Simulation summary

crystal  symmetry  system  functional  remark  result
wurtzite AlN  P63mc  Hf on Al's site next to Li on Al's site, charge 0, spin 1/2, about C1 symmetry, nucleus: Al with 4 N at 1.87 to 1.91 Å, 1.91 Å from the atom with the most spin  HSE06  -  e²qQ/h of ²⁷Al 5.82 MHz; η 0.46; spin density integrated over the atom's Voronoi cell 0.001 electrons; s-orbital spin population in the atom's PAW sphere -0.003 electrons; p contribution to the site's PAW-sphere spin magnetisation -0.005 electrons; Nd↑ − Nd↓ in the atom's PAW sphere 0.004 electrons
alpha-Al₂O₃  -  interstitial tantalum atom, charge +2, spin 1/2, about Ci symmetry, nucleus: Al with 6 O at 1.80 to 2.00 Å, 2.91 Å from the atom with the most spin, mean of 2 alike  HSE06  this charge is never the stable one; the sign means little, as η is near 1  e²qQ/h of ²⁷Al 3.22 MHz; η 0.91